Computed values

supported Ta_3 cluster on bare β-phase Si$_{3}$N$_{4}$(0001), lowest-energy geometry found, no chemical reaction with the support
functional: r2SCAN+rVV10
remark: this method missed its lab check; the intact adatom is only metastable; rests on an intact structure that is metastable against reacting with the surface; the surface is metastable, as it has a lower form
binding energy per atom against isolated adatoms (positive if bound): -0.67 eV

Re_3 on H-terminated Si(100)-(2×1), one H per dimer atom, minimum-energy geometry found, adsorbate–surface reaction allowed
functional: r2SCAN+rVV10
remark: this method missed its lab check; an atom lies within the surface; may include a change of the surface itself; it reacts with the surface, and a lower structure may well be missing
binding energy per atom against isolated adatoms (positive if bound): 0.57 eV

a 4-atom In cluster on bare GaAs(110), lowest form found, unreacted with the surface
functional: HSE06+D3(BJ)//r2SCAN+rVV10
remark: the same calculation in r2SCAN+rVV10 missed its lab check; the flat form isn't level
binding energy per atom against isolated adatoms (positive if bound): 0.27 eV
binding energy per atom against free atoms (positive if bound): 2.40 eV
energy to split into adsorbed clusters of 2 and 2 atoms: 0.63 eV

Ni4 supported on trimethylsilylated α-cristobalite SiO$_{2}$(101) with OSiMe3 and OH surface densities of 2.4 and 2.4 nm⁻², respectively, lowest-energy geometry found, no chemical reaction with the support
functional: HSE06+D3(BJ)//r2SCAN+rVV10
remark: the same calculation in r2SCAN+rVV10 missed its lab check; may include a change of the surface itself; an atom lies within the surface; rests on an intact structure that is metastable against reacting with the surface
binding energy per atom against isolated adatoms (positive if bound): 0.92 eV
binding energy per atom against free atoms (positive if bound): 1.80 eV
energy to split into adsorbed clusters of 2 and 2 atoms: 1.25 eV